PBEsol run on hexagonal Zr3Ti2Si3 [P6_3/mcm], silver replacing titanium, 1 out of 8 finished: mean density of states in a window of roughly ±0.4 eV centred on E_F = 0.612 states/eV per atom
r2SCAN run on trigonal SrInCdSb2 [P3m1], tin replacing antimony (next to 1 Cd and 3 In), dopant: Sn, 8.33% finished: mean density of states in a window of roughly ±0.4 eV centred on E_F = 0.258 states/eV per atom
PBEsol run on trigonal Ge5C [P3m1], neutral carbon vacancy, 24-atom simulation cell finished: mean density of states in a window of roughly ±0.4 eV centred on E_F = 0.230 states/eV per atom
rSCAN run on CuZnO2 [P3m1] finished: mean density of states in a window of roughly ±0.4 eV centred on E_F = 0.757 states/eV per atom
LDA run on ZnGeS3, sheet finished: mean density of states in a window of roughly ±0.4 eV centred on E_F = 0.257 states/eV per atom
PBE run on BaCuP [P63/mmc], Zn substituting for Cu, 12.5% Zn finished: mean density of states in a window of roughly ±0.4 eV centred on E_F = 0.270 states/eV per atom
SCAN run on orthorhombic lutetium nickel borocarbide [Fmmm] finished: mean density of states in a window of roughly ±0.4 eV centred on E_F = 0.374 states/eV per atom
PBEsol run on rhombohedral copper indium diselenide [R3m], cadmium replacing indium, 1 out of 7 finished: mean density of states in a window of roughly ±0.4 eV centred on E_F = 0.144 states/eV per atom
TPSS run on NiAl2 [I4/mmm] finished: mean density of states in a window of roughly ±0.4 eV centred on E_F = 0.282 states/eV per atom
PBE run on tetragonal Co3NiSi8 [I4/mmm], germanium replacing silicon, dopant: Ge, 12.5% (remark: doubtful) finished: mean density of states in a window of roughly ±0.4 eV centred on E_F = 0.265 states/eV per atom
LAK run on SnGeSi [Pmm2], In substituting for Sn (site 3 of 4), 25% In finished: mean density of states in a window of roughly ±0.4 eV centred on E_F = 0.097 states/eV per atom
PBEsol run on trigonal Ga3P2Sb [P3m1] finished: mean density of states in a window of roughly ±0.4 eV centred on E_F = 0.061 states/eV per atom
LDA run on hexagonal NbSiC2 [P6_3mc], neutral carbon antisite on the silicon site, 32-atom simulation cell finished: mean density of states in a window of roughly ±0.4 eV centred on E_F = 0.391 states/eV per atom
rev-vdW-DF2 run on TiMoSeTe3 [P3m1], Br substituting for Te (site 1 of 3), 1 in 12 finished: mean density of states in a window of roughly ±0.4 eV centred on E_F = 0.455 states/eV per atom
vdW-DF-cx run on Sr [Fm-3m] finished: mean density of states in a window of roughly ±0.4 eV centred on E_F = 1.069 states/eV per atom, Drude plasma energy ħω_p averaged over directions = 2.413 eV, ρ_0λ averaged over transport directions = 32.21 10⁻¹⁶ Ω m²
PBEsol run on orthorhombic TaIrO4 [Pmn2_1], antimony replacing tantalum, dopant: Sb, 12.5% finished: mean density of states in a window of roughly ±0.4 eV centred on E_F = 0.306 states/eV per atom
PBE run on orthorhombic Mo3Ru5 [Pmm2], tungsten replacing molybdenum (next to 4 Mo and 8 Ru), 1-in-12 substitution, +3% biaxial epitaxial strain on (001), i.e. {10-10} referred to the hexagonal parent cell finished: mean density of states in a window of roughly ±0.4 eV centred on E_F = 1.008 states/eV per atom
LDA (VWN) run on HfZrMo4 [F-43m] finished: mean density of states in a window of roughly ±0.4 eV centred on E_F = 0.617 states/eV per atom
PBE run on hexagonal VTaC2 [P-6] finished: mean density of states in a window of roughly ±0.4 eV centred on E_F = 0.474 states/eV per atom
r2SCAN run on FePtPdNi [Pmmm], Ga substituting for Fe, 25% Ga finished: mean density of states in a window of roughly ±0.4 eV centred on E_F = 0.590 states/eV per atom, degree of spin polarisation around E_F = -51.57 %, total magnetic moment per cell = 15.73 μB, maximum spin magnetic moment on a single atom = 3.399 μB
r2SCAN run on monoclinic In2Ga4AsSb5 [Pm], tin replacing indium (next to 4 Sb), 1 out of 4 finished: mean density of states in a window of roughly ±0.4 eV centred on E_F = 0.128 states/eV per atom
PBEsol run on MnP-type CrP [Pnma] finished: mean density of states in a window of roughly ±0.4 eV centred on E_F = 0.862 states/eV per atom
r2SCAN run on MnFeCo3Ni3 [P4mm], Pd substituting for Ni (next to 4 Co, 4 Fe and 4 Ni), 16.7% Pd finished: mean density of states in a window of roughly ±0.4 eV centred on E_F = 0.726 states/eV per atom, degree of spin polarisation around E_F = -59.90 %, total magnetic moment per cell = 27.66 μB, maximum spin magnetic moment on a single atom = 3.548 μB
LDA run on rhombohedral nickel disilicide [R-3m], antimony replacing silicon, 25% Sb doping, -2% biaxial strain in the (111) plane finished: mean density of states in a window of roughly ±0.4 eV centred on E_F = 0.343 states/eV per atom